rev-vdW-DF2 gives PdFe5Mn2 [P4mm] (remark: doubtful: it includes the strain energy of another functional's geometry) a formation energy of 0.1 eV/atom.
PBEsol gives Cd2SnSTe2 [Imm2] a formation energy of -0.3 eV/atom.
MACE-MPA-0 (machine-learned potential) predicts that Bi4S2SeTe3 [Imm2] has a formation energy of -0.1 eV/atom.
vdW-DF-C09 predicts that Cu4Ru2NiAl9 [P4mm] (remark: doubtful: it includes the strain energy of another functional's geometry) has a formation energy of -0.3 eV/atom.
r2SCAN+rVV10 gives Ni2BaSi [R3m] a formation energy of -0.3 eV/atom.
rev-vdW-DF2 predicts that SnPtSe3 [P1] (P1 atomic arrangement) has a formation energy of -0.2 eV/atom.
r2SCAN gives TiFePtNi [P4mm] a formation energy of -0.4 eV/atom.
LDA predicts that AlAg2NaCl6 [R3] (remark: doubtful: it includes the strain energy of another functional's geometry) has a formation energy of -1.3 eV/atom.
MACE-MPA-0 (machine-learned potential) predicts that Sb3Se3O [P63/m] has a formation energy of -0.5 eV/atom.
TM predicts that NiCaSi3 [Cmmm] has a formation energy of -0.5 eV/atom.
HSE06 predicts that CdAsP [C2] (remark: doubtful: it includes the strain energy of another functional's geometry) has a formation energy of -0.1 eV/atom.
HSE06 gives Zn2Ni4Hf3 [C2/m] a formation energy of -0.4 eV/atom.
PBEsol gives Al5Mo [R-3c] a formation energy of -0.2 eV/atom.
rev-vdW-DF2 predicts that SnSi3O6 [R3] (R3 order with 50% unlike pairs) has a formation energy of -2.1 eV/atom.
r2SCAN-L gives PdPtSn2S6 [Cm] (remark: doubtful: it includes the strain energy of another functional's geometry) a formation energy of -0.4 eV/atom.
OFR2 gives TiSn2Se6 [R-3] (remark: doubtful: it includes the strain energy of another functional's geometry) a formation energy of -0.6 eV/atom.